Calculated properties

Fe3Ge in Pm-3m, Co substituting for Ge, 1 in 8
functional: r2SCAN+rVV10
substitution energy: 0.82 eV

Hf₄CaSr₃O₁₂ in Pm, hafnium-site lutetium (Lu_{Hf}) (site 2 of 2), 1 in 8
functional: r2SCAN+rVV10
remark: doubtful: it includes the strain energy of another functional's geometry
substitution energy: 3.28 eV

InPd₂Sb in P6̄m2, antimony-site gallium (Ga_{Sb}), 1 in 8
functional: PET-MAD-S 1.6 (machine-learned potential)
substitution energy: 0.03 eV

Al₃C in R3̄m, aluminum-site silicon (Si_{Al}) (12-fold site), 1 in 21
functional: DFT-PBEsol
substitution energy: 0.14 eV

Hg₃Cd₅Se₄Te₄ in Pm, tellurium-site chlorine (Cl_{Te}) (site 1 of 4), 1 in 8
functional: PET-OMat-S (machine-learned potential)
substitution energy: -0.77 eV

AlNi₂O₄ in I4₁/amd, aluminum-site zinc (Zn_{Al}), 1 in 4
functional: DFT (LDA)
remark: doubtful: it includes the strain energy of another functional's geometry
substitution energy: 3.44 eV

Rh3NiZn4 in P4/mmm, Ir substituting for Rh (8-fold site), 1 in 12
functional: DFT-PBEsol
substitution energy: 0.53 eV

SnZrTeS₃, sulfur-site bismuth (Bi_{S}) (site 1 of 3) in a sheet, 1 in 18
functional: BEEF-vdW
remark: doubtful: it includes the strain energy of another functional's geometry
substitution energy: 2.07 eV

2H-CrS2 in P63/mmc, Al substituting for Cr, 1 in 8
functional: DFT-HSE06
remark: doubtful: it includes the strain energy of another functional's geometry
substitution energy: -1.58 eV

Pd₂La₂PAsO₂ in P4mm, arsenic-site tin (Sn_{As}), 1 in 4
functional: r2SCAN+SOC
remark: doubtful: it includes the strain energy of another functional's geometry
substitution energy: 0.33 eV

LaAuGa2 in R-3m, Si substituting for Ga, 1 in 16
functional: PET-OMAD-S (machine-learned potential)
substitution energy: -0.10 eV

Ni₆CrSb in P4/mmm, nickel-site iron (Fe_{Ni}) (next to 2 Cr, 8 Ni and 2 Sb), 1 in 24
functional: MACE-MPA-0 (machine-learned potential)
substitution energy: 0.23 eV

Mg₉Si₅ in P6₃/m, silicon-site lead (Pb_{Si}) (site 3 of 3), 1 in 10
functional: SevenNet-l3i5 (machine-learned potential)
substitution energy: 0.17 eV

Mg3Cd2Zn3Se8 in Pm, Hg substituting for Zn (site 2 of 3), 1 in 6
functional: DFT-PBEsol
substitution energy: 0.83 eV

W₂Nb₂Ge₃Si₅ in Pmm2, germanium-site antimony (Sb_{Ge}) (site 2 of 3), 1 in 6
functional: DFT-r2SCAN
substitution energy: 0.96 eV

Mg₃Ge₂ in P4₃2₁2, germanium-site gallium (Ga_{Ge}), 1 in 16
functional: DFT-HSE06
remark: doubtful: it includes the strain energy of another functional's geometry
substitution energy: -0.08 eV